Computed values

non-crystalline In–Ga–Zn oxide with [In]:[Ga]:[Zn] = 2:3:1, O atom (neighbours Zn at 1.98 Å (which has 4 O), In at 2.08 Å (4 O), Ga at 2.20 Å (4 O), In at 2.39 Å (6 O); 1.7 Å from the defect) at an O vacancy holding one H (charge 0; as H on metal; the missing O was bonded to 2 In and 2 Ga; nearest metals In at 1.7 Å, Zn at 1.8 Å, Ga at 2.2 Å, Ga at 3.2 Å and Ga at 3.6 Å) by r2SCAN meta-GGA (remark: a learned potential made the glass; it may ionize in a larger cell; this form is never the stable one in HSE06) -> atomic s spin population ρs in the PAW sphere 0.006 electrons, p contribution to the atom's net spin in its projector augmented-wave (PAW) sphere 0.093 electrons
O vacancy in amorphous In–Zn–O with a cation ratio In:Zn of 1:5, Fermi energy at EC, chemical potential set by ½O2 by HSE06 hybrid DFT (remark: a learned potential made the glass; not checked against measurements) -> σ(E_f) over sites, q = +2 0.63 eV
the gas-phase dissociative ionization e⁻ + BMe(NMe3) → BMe⁺ + NMe3 + 2 e⁻ by B2GP-PLYP-D3(BJ)//ωB97X-D3(BJ) (remark: not checked against measurements) -> 0 K thermochemical limit for the reaction 9.15 eV
the gas-phase dissociation MnBr3 → MnBr2 + Br by PBE0-D3(BJ)//ωB97X-D3(BJ) (remark: not checked against measurements) -> dissociation energy at 0 K 1.26 eV
Pca2₁ ZrO2 with 18.8% Ce on the cation sites, zero stress, one Zr26Ce6O64 special quasirandom structure (SQS) by r2SCAN meta-GGA -> mean strain-clamped static permittivity, electronic plus ionic 31.5, static dielectric tensor component ε11 at fixed strain, with 1 along the long axis a 24.7, εb at fixed strain (static) 31.4, εc at fixed strain (static, polar axis) 38.4
the gas-phase dissociative electron attachment e⁻ + HfMeF3 → HfF3⁻ + CH3 by CCSD(T)//ωB97X-D3(BJ) (remark: not checked against measurements) -> 0 K thermochemical limit for the reaction 2.09 eV
stack of MoSe2, MoSe2 and WSe2 (bottom to top) in AbA CaC BcB stacking, stacking sequence read from the bottom up, capital letters denote anions, lattice-matched by strain by r²SCAN+rVV10 (remark: not checked against measurements) -> layer 2 character of the conduction-band minimum (bottom layer = 1) 58 %, layer 3 character of the conduction-band minimum (bottom layer = 1) 11 %
substitutional Ti at a lattice site 5.2 Å below the ferromagnetic Ni(100) surface by BEEF-vdW on rescaled rev-vdW-DF2 geometries (remark: the same calculation in rev-vdW-DF2 missed its lab check on pure metals) -> E_sub (Ti from Ti(s), Ni to FM Ni(s)) -1.46 eV